Simulation summary

O vacancy with added Cl near the amorphous Al2O3/amorphous SiO2 interface, 0.6 Å into the amorphous Al2O3 from interface 1 by TASK (remark: one site in one model; includes a wider rearrangement of the stack; its depth differs with its charge; the same calculation in HSE06 missed its lab check) => trap energy E_T − E_V for the +1/-1 transition, with respect to the a-Al2O3 valence band 3.39 eV
an In vacancy near the interface of Al2O3 on cation-terminated In0.5Ga0.5As(001), 0.3 Å into the In0.5Ga0.5As from interface 2, the lower cation-terminated (001) face of In0.5Ga0.5As against Al2O3, at a site bonded to 2 As + 3 O by HSE06 (remark: one site in one model; one charge is only metastable; includes a wider rearrangement of the stack; not converged with the cell's size; this method missed its lab check) => trap energy E_T − E_V for the -1/-2 transition, with respect to the a-Al2O3 valence band 3.39 eV, E_CBM(a-Al2O3) − ε(-1/-2) 2.05 eV, -1/-3 CTL relative to the In0.5Ga0.5As VBM 1.13 eV, trap depth below the In0.5Ga0.5As conduction band edge, -1/-3 transition -0.61 eV, trap energy E_T − E_V for the -1/-3 transition, with respect to the a-Al2O3 valence band 3.06 eV, E_CBM(a-Al2O3) − ε(-1/-3) 2.38 eV
nitrogen on the oxygen site near the Al2O3/GaN(0001) interface, 1.1 Å into the amorphous Al2O3 from interface 1, the Ga face, (0001), of GaN against Al2O3, at a site bonded to 2 Al + 1 Ga by HSE06 (remark: one site in one model; one charge is only metastable; the glass itself may hold the carrier; includes a wider rearrangement of the stack; not converged with the cell's size; this method missed its lab check) => trap energy E_T − E_V for the +4/+3 transition, with respect to the a-Al2O3 valence band 0.42 eV, E_CBM(a-Al2O3) − ε(+4/+3) 5.02 eV